Relaxed structures from a DFT study of Mn on Si's site in SiGe (F-43m); an ordered alloy

They can include metastable forms, forms that only their symmetry keeps from distorting, and reference structures, such as a clean host or a free molecule. Many lattices were held, and may come from another functional. Learned potentials proposed many of the starting structures, and made any amorphous part.

A supercell with the defect (108 Ge, 1 Mn and 107 Si atoms, charge +1, net moment 2 μB), relaxed in HSE06:
216
Lattice="-0.0001 0 -16.6403 16.6402 0 0.0001 0 -16.6402 0" pbc="T T T"
Ge 16.579 -16.579 -16.57
Ge 13.849 -13.85 -16.633
Ge 11.09 -11.09 -16.637
Ge 8.322 -8.322 -16.638
Ge 5.562 -5.562 -16.635
Ge 2.834 -2.834 -16.58
Si 12.477 -15.253 -15.254
Si 4.163 -12.476 -15.25
Si 9.707 -12.478 -15.252
Si 15.253 -12.477 -15.254
Si 1.387 -9.707 -15.252
Si 6.934 -9.705 -15.253
Si 12.478 -9.707 -15.252
Si 4.159 -6.935 -15.255
Si 9.705 -6.934 -15.253
Si 15.25 -6.939 -15.25
Si 6.935 -4.159 -15.255
Si 12.476 -4.163 -15.251
Si 9.707 -1.387 -15.252
Si 1.395 -15.233 -15.233
Si 6.939 -15.25 -15.25
Si 1.374 -4.176 -15.238
Si 4.176 -1.375 -15.238
Si 15.234 -1.395 -15.234
Ge 2.772 -16.638 -13.853
Ge 5.547 -13.866 -13.867
Ge 11.092 -13.864 -13.865
Ge 2.775 -11.091 -13.865
Ge 8.32 -11.092 -13.866
Ge 13.864 -11.092 -13.865
Ge 0 -8.322 -13.866
Ge 5.548 -8.32 -13.865
Ge 11.092 -8.32 -13.866
Ge 2.779 -5.562 -13.851
Ge 8.32 -5.548 -13.865
Ge 13.867 -5.547 -13.867
Ge -0.002 -2.772 -13.854
Ge 5.562 -2.779 -13.851
Ge 11.091 -2.775 -13.866
Ge 8.322 0 -13.865
Ge 13.848 -16.632 -13.848
Ge 16.632 -13.848 -13.847
Si 9.707 -15.252 -12.479
Si 15.254 -15.254 -12.476
Si 4.164 -15.25 -12.475
Si 1.393 -12.47 -12.471
Si 6.934 -12.479 -12.48
Si 12.48 -12.48 -12.48
Si 4.161 -9.705 -12.48
Si 9.707 -9.706 -12.48
Si 15.252 -9.707 -12.479
Si 1.381 -6.94 -12.474
Si 6.933 -6.933 -12.481
Si 12.479 -6.934 -12.48
Si 4.159 -4.159 -12.479
Si 9.705 -4.161 -12.48
Si 15.25 -4.164 -12.476
Si 1.387 -1.387 -12.474
Si 6.94 -1.381 -12.473
Si 12.471 -1.393 -12.471
Ge 11.09 -16.636 -11.09
Ge 2.775 -13.865 -11.091
Ge 8.32 -13.865 -11.094
Ge 13.865 -13.865 -11.091
Ge 5.548 -11.092 -11.094
Ge 11.092 -11.092 -11.092
Ge 16.636 -11.09 -11.09
Ge 2.776 -8.322 -11.092
Ge 8.32 -8.32 -11.093
Ge 13.865 -8.32 -11.094
Ge -0.001 -5.548 -11.091
Ge 5.548 -5.549 -11.093
Ge 11.092 -5.548 -11.094
Ge 2.774 -2.774 -11.091
Ge 8.322 -2.776 -11.092
Ge 13.865 -2.775 -11.091
Ge 0 0 -11.089
Ge 5.548 0 -11.091
Si 1.387 -15.252 -9.706
Si 6.934 -15.252 -9.707
Si 12.48 -15.253 -9.706
Si 4.161 -12.478 -9.707
Si 9.707 -12.48 -9.706
Si 15.253 -12.48 -9.706
Si 1.387 -9.706 -9.708
Si 6.934 -9.706 -9.707
Si 12.48 -9.707 -9.706
Si 4.161 -6.934 -9.708
Si 9.706 -6.933 -9.707
Si 15.252 -6.935 -9.707
Si 1.387 -4.162 -9.707
Si 6.934 -4.161 -9.708
Si 12.478 -4.161 -9.707
Si 4.161 -1.387 -9.707
Si 9.706 -1.387 -9.708
Si 15.252 -1.387 -9.706
Ge 8.324 -16.637 -8.324
Ge -0.001 -13.867 -8.321
Ge 5.549 -13.864 -8.322
Ge 11.094 -13.865 -8.319
Ge 2.777 -11.09 -8.324
Ge 8.321 -11.092 -8.321
Ge 13.865 -11.095 -8.319
Ge 5.548 -8.32 -8.322
Ge 11.092 -8.321 -8.321
Ge 16.636 -8.324 -8.324
Ge 2.774 -5.548 -8.322
Ge 8.319 -5.548 -8.322
Ge 13.865 -5.548 -8.322
Ge -0.001 -2.774 -8.323
Ge 5.548 -2.775 -8.323
Ge 11.09 -2.777 -8.324
Ge 2.774 0.001 -8.323
Ge 13.867 0 -8.32
Si 4.16 -15.254 -6.936
Si 9.707 -15.253 -6.934
Si 15.252 -15.252 -6.934
Si 1.381 -12.472 -6.942
Si 6.934 -12.48 -6.933
Si 12.48 -12.48 -6.933
Si 4.161 -9.707 -6.935
Si 9.707 -9.707 -6.934
Si 15.253 -9.708 -6.934
Si 1.392 -6.943 -6.943
Si 6.934 -6.934 -6.935
Si 12.48 -6.934 -6.933
Si 4.163 -4.163 -6.937
Si 9.707 -4.161 -6.935
Si 15.253 -4.16 -6.936
Si 1.386 -1.386 -6.939
Si 6.943 -1.393 -6.943
Si 12.472 -1.381 -6.942
Ge 5.566 -16.632 -5.566
Ge 2.78 -13.85 -5.564
Ge 16.631 -5.566 -5.565
Ge 2.773 -2.773 -5.558
Ge 13.849 -2.781 -5.564
Ge 0.002 -0.002 -5.551
Ge 8.323 -13.865 -5.549
Ge 13.868 -13.868 -5.546
Ge -0.001 -11.093 -5.547
Ge 5.549 -11.092 -5.549
Ge 11.094 -11.094 -5.548
Ge 2.774 -8.323 -5.548
Ge 8.32 -8.32 -5.548
Ge 13.865 -8.323 -5.549
Ge 5.547 -5.547 -5.547
Ge 11.092 -5.548 -5.549
Ge 8.322 -2.775 -5.549
Ge 11.093 0.001 -5.547
Si 6.937 -15.254 -4.159
Si 12.479 -15.252 -4.161
Si 1.383 -15.239 -4.174
Si 4.159 -12.478 -4.16
Si 9.708 -12.48 -4.161
Si 15.252 -12.479 -4.161
Si 1.387 -9.708 -4.162
Si 6.935 -9.707 -4.161
Si 12.48 -9.708 -4.161
Si 4.164 -6.939 -4.164
Si 9.707 -6.934 -4.161
Si 15.254 -6.938 -4.159
Si 1.395 -4.18 -4.18
Si 6.939 -4.164 -4.164
Si 12.477 -4.16 -4.16
Si 4.18 -1.395 -4.179
Si 9.707 -1.387 -4.161
Si 15.239 -1.384 -4.175
Ge 2.844 -16.579 -2.834
Ge 0.002 -13.862 -2.772
Ge 11.093 -13.867 -2.774
Ge 5.566 -13.848 -2.782
Ge 2.774 -11.091 -2.774
Ge 8.324 -11.09 -2.777
Ge 13.867 -11.093 -2.774
Ge 0 -8.325 -2.774
Ge 5.548 -8.322 -2.774
Ge 11.09 -8.324 -2.777
Ge 2.772 -5.56 -2.776
Ge 13.848 -5.566 -2.782
Ge 8.322 -5.548 -2.774
Ge 5.56 -2.772 -2.775
Ge 11.091 -2.774 -2.774
Ge 16.58 -2.844 -2.834
Ge 8.324 0 -2.773
Ge 13.863 -0.002 -2.772
Si 9.707 -15.252 -1.386
Si 4.181 -15.233 -1.377
Si 15.239 -15.239 -1.39
Si 1.386 -12.475 -1.387
Si 6.943 -12.47 -1.381
Si 12.472 -12.472 -1.392
Si 4.162 -9.707 -1.387
Si 9.706 -9.706 -1.386
Si 15.252 -9.708 -1.386
Si 1.386 -6.94 -1.387
Si 6.94 -6.94 -1.392
Si 12.47 -6.943 -1.381
Si 4.176 -4.176 -1.399
Si 9.707 -4.162 -1.386
Si 15.234 -4.18 -1.379
Mn 1.382 -1.382 -1.392
Si 6.94 -1.386 -1.386
Si 12.475 -1.386 -1.387
Ge 5.56 -16.638 -0.001
Ge 2.773 -13.855 0
Ge 8.323 -13.865 0.001
Ge 0 -11.091 0.001
Ge 5.548 -11.091 0.002
Ge 2.774 -8.323 0.001
Ge 13.865 -8.323 0.001
Ge 16.638 -5.56 -0.001
Ge 11.091 -5.548 0.001
Ge 8.323 -2.774 0.001
Ge 13.856 -2.773 -0.001
Ge 11.091 0.001 0.001
